Computed values

| Crystal | Symmetry | System | Functional | Remark | Result |
|---|---|---|---|---|---|
| adsorbed indium cluster of 4 atoms on the clean Ti-terminated TiN(111) surface | - | lowest-energy structure found, unreacted with the surface | RPBE | the same calculation in r2SCAN+rVV10 missed its lab check; a larger cell may hold a lower, longer shape; the slab's magnetism may be an artefact | E_bind per atom, free-atom reference (positive = stable) 2.77 eV; energy required to break up into separate 2- and 2-atom clusters on the surface 0.50 eV |
| an isolated pair of neutral Ba and Bi atoms | - | lowest electronic state found, spin-unrestricted | scalar-relativistic r2SCAN | - | number of unpaired electrons (nα − nβ) at r = 2.8 Å 1 |
| the gas-phase dissociative electron attachment e⁻ + RuH2(PF3)3 → RuH(PF3)3⁻ + H | - | - | ωB97M-V//ωB97X-D3(BJ) | not checked against measurements | thermodynamic threshold energy at 0 K 0.25 eV |
| monoclinic zirconium(IV) oxide | - | (v_O–v_O) defect complex, charge +1, spin 1/2, on the O site with 4 Zr at a mean 2.21 Å and the O site with 3 Zr at a mean 2.09 Å, about C1 symmetry, nucleus: Zr with 6 O at 2.05 to 2.18 Å, 4.14 Å from the atom with the most spin | HSE | hardly checked against measurements for such a metal; the orbital term is left out, and may be large; the isotropic part lacks core polarization | ⁹¹Zr anisotropic hyperfine coupling constant b (A∥ = a + 2b) -8.79 MHz |
| Mo (110), bare | - | reaction Mo(CO)6 → Mo(CO)5* + CO* at a full inhibitor layer of C6H6 (bound by C6H6 → C6H5* + ½ H2; 2.6 per nm²), 1.54 nm² surface unit cell | r2SCAN+rVV10 | not checked against measurements; the inhibitors move aside, over an unknown barrier | E(adsorbed products) − E(separated reactants) -1.79 eV |
| W (110), bare | - | reaction Mo(PhEt)2 → C16H19Mo* + H* (by C-H scission; Mo(PhEt)2 = bis(ethylbenzene)molybdenum) at a full inhibitor layer of aniline (bound by aniline → C6H6N* + ½ H2; 2.0 per nm²), less one molecule per cell,, 1.48 nm² surface unit cell | r2SCAN+rVV10 | - | C–H distance of the forming or breaking bond in the activated complex 1.51 Å; H–W distance of the forming or breaking bond in the activated complex 1.83 Å; C–W distance of the forming or breaking bond in the activated complex 2.33 Å |
| slab model of the tetragonal HfO2 (101) surface (P42/nmc, free-standing, 5 cation layers) | - | indexed with a = 3.6 Å, b = 3.6 Å, c = 5.2 Å, (1×2) surface cell, unpassivated | r2SCAN+rVV10 | not checked against measurements; it may have no barrier to the lower form; only metastable; the k-mesh can miss a band edge | electron affinity from the bulk CBM, averaged over both surfaces 2.43 eV |
| Cu (111), bare | - | reaction [C4H9S]* + Ru(EtCp)2 → EtCp* + [C4H9S]Ru(EtCp) (Ru(EtCp)2 = bis(ethylcyclopentadienyl)ruthenium) at a full inhibitor layer of butanethiol (bound by BuSH → C4H9S* + ½ H2; 6.1 per nm²), 1.48 nm² surface unit cell | r2SCAN+rVV10 | not checked against measurements; a surface atom is drawn up, over an unknown barrier; an inhibitor lifts off the surface, over an unknown barrier; includes a rearrangement of the surface; the top may be a constrained point on the way into the layer | apparent activation energy relative to the separated reactants 4.16 eV |
| gaseous (tert-butylimido)tris(ethylmethylamido)tantalum (Ta(NtBu)(NEtMe)3) | - | C atom (bonded to 3 H and C; C-C 1.53 Å; one of 3 alike), isolated molecule | RPBE ΔSCF on r2SCAN+rVV10 geometries | its lab check passed, but lacked some of these elements | C 1s core-electron binding energy (CEBE) relative to vacuum after calibration to a single measured line 289.66 eV; shift in C 1s core ionisation energy relative to carbon attached to 4 H in CH4 gas -1.18 eV |
| amorphous GaZnO_x (Ga/Zn = 1/5) | - | Ga atom (neighbours O at 1.81, 1.84, 1.87 and 1.89 Å; nearest metal Zn at 2.84 Å; 4.74 Å from the defect) at an O vacancy (charge +1; the missing O was bonded to 1 Ga and 2 Zn; nearest metals Zn at 1.5 Å, Zn at 1.8 Å, Ga at 2.9 Å, Zn at 3.0 Å and Zn at 3.5 Å) | LAK on r2SCAN geometries | not checked against measurements; a learned potential made the glass; it may ionize in a larger cell; the isotropic part lacks core polarization; this form is never the stable one in HSE06 | ⁶⁹Ga isotropic hyperfine coupling constant 67.7 MHz; smallest-magnitude principal component of the ⁶⁹Ga HFC tensor 65.3 MHz; principal ⁶⁹Ga hyperfine coupling constant of intermediate magnitude 65.4 MHz; principal ⁶⁹Ga HFCC (largest in magnitude) 72.5 MHz |
| GeH4 on the bare AlN(10-10) surface | - | coverage 1.08 per nm², reacted: split into GeH3 (on N) and H (on Al), 1 Ge-H bond opened | ωB97M-V//r2SCAN+rVV10 | not checked against measurements; other products may be lower | adsorption energy of the reacted state relative to the gas-phase molecule (negative if exothermic) -2.06 eV |
| otherwise H-passivated (110) surface of Si | - | band of the bend of SiH bonded to Ge and two Si (2 modes per cell) at the reacting site after the step GeH3* → GeH* + H2(g) (at two bonded surface atoms (Ge-GeH3 and Ge-H)), 1.3 nm² supercell | GGA-PBEsol | the product may have lower forms | intensity-weighted band center in the harmonic approximation 597 cm⁻¹ |
| diamond-cubic germanium | - | O_Ge, at the measured lattice, charge -2, Cs symmetry, local vibrational mode: the 2nd highest of 2 | r²SCAN | - | harmonic wavenumber shift Δν on substituting ¹⁸O for ¹⁶O at the defect's oxygen site -4.6 cm⁻¹ |
| gas-phase RuI2(CO)2⁺ production via e⁻ + RuI2(CO)3 → RuI2(CO)2⁺ + CO + 2e⁻ | - | - | B2GP-PLYP-D3(BJ)//ωB97X-D3(BJ) | not checked against measurements | thermodynamic threshold energy at 0 K 9.67 eV |
| gaseous MoOCl(NEtMe) | - | name: chloro(ethylmethylamido)oxomolybdenum | ωB97X-D3(BJ) | a ground state's spin is unsure | Hirshfeld atomic spin population of chlorine 0.10; integrated Hirshfeld spin density on the ethylmethylamido ligand 0.12 |
| gas-phase reaction SiH3(SMe) → SiH3 + SMe | - | - | a collision-limit estimate on ωB97M(2)//PBE0-D3(BJ) | not checked against measurements | maximum possible log10 k∞ at 200 °C, k∞ in s⁻¹ -21.0; maximum possible log10 k∞ at 300 °C, k∞ in s⁻¹ -14.3; maximum possible log10 k∞ at 400 °C, k∞ in s⁻¹ -9.5 |
| a-InGaZnO4 | - | O atom (bonded to 2 In and 1 Ga; 3.44 Å from the defect) at an O vacancy (charge +2; the missing O was bonded to 2 Ga and 1 Zn; nearest metals Ga at 1.6 Å, Zn at 1.9 Å, Zn at 2.5 Å, Ga at 2.8 Å and Zn at 3.1 Å) | LAK on r2SCAN geometries | such values missed their lab check; a learned potential made the glass; includes a lasting rearrangement of the glass; the sign means little, as η is near 1 | nuclear quadrupole coupling constant C_Q of ¹⁷O 3.45 MHz |
| the gas-phase dissociative ionization e⁻ + Ni(NH2) → Ni + NH2⁺ + 2 e⁻ | - | - | CCSD(T)//ωB97X-D3(BJ) | not checked against measurements; spin-contaminated | thermodynamic threshold energy at 0 K 14.01 eV |
| zinc-blende InP | F-43m | Ru on In's site | r2SCAN+rVV10 with HSE06 band edges | - | maximum stable charge state, q_max 1 e |
| wurtzite GaN | P63mc | Sr on Ga's site, net spin 1 μB at charge 0 and 0 μB at charge -1 | r²SCAN | such values missed their lab check | Franck–Condon shift dFC in charge state 0, from the geometry of charge state -1 0.27 eV; Huang–Rhys factor on the q = 0 potential energy surface, starting from the q = -1 structure 8.0; effective vibrational quantum ħΩ at charge 0 along the generalized coordinate Q between charge states 0 and -1 19 meV; Franck–Condon shift dFC in charge state -1, from the geometry of charge state 0 0.46 eV; Huang–Rhys factor on the q = -1 potential energy surface, starting from the q = 0 structure 14; effective vibrational quantum ħΩ at charge -1 along the generalized coordinate Q between charge states 0 and -1 25 meV |
| gas-phase EI fragmentation pathway V(CF3)Cl3 + e⁻ → V(CF3)Cl2 + Cl⁺ + 2e⁻ | - | - | ωB97M-V//ωB97X-D3(BJ) | not checked against measurements | thermodynamic threshold energy at 0 K 16.13 eV |
| GaN (P63mc) with Ge on 6.25% of the N sites (2.7×10²¹ cm⁻³) | - | periodic array of neutral dopants, at the undoped r2SCAN lattice, site symmetry 3m | r²SCAN | not checked against measurements | mean radius R1 of the first coordination shell of Ge 2.207 Å; d_min(Ge–NN) 2.202 Å; longest first-neighbour distance around the germanium atom 2.209 Å; off-centre displacement of germanium 0.14 Å; average nearest-neighbor distance of the replaced atom in the undoped crystal 1.948 Å |
| orthorhombic Ru2Si | Pnma | Si–vacancy pair on the Ru sublattice | PBEsol + transition-state theory with r2SCAN vibrations | the same calculation in r2SCAN missed its lab check on diffusion in compounds; a lower path may exist | log10(D_defect,c / cm² s⁻¹) at 300 °C -16.5 |
| the transition state of the gas-phase addition Mo((CH3)3CN)2(N(CH3)2)2 + H2 → MoH((CH3)3CNH)((CH3)3CN)(N(CH3)2)2 | - | singlet path | ωB97X-D3(BJ) | - | hydrogen–hydrogen separation in the breaking bond 1.11 Å; Mayer bond-order index for the dissociating H-H bond 0.42; r(Mo–H) for the bond being formed 2.15 Å; BO_Mayer(Mo–H) of the forming bond 0.47; r(H–N) for the bond being formed 1.26 Å; BO_Mayer(H–N) of the forming bond 0.37 |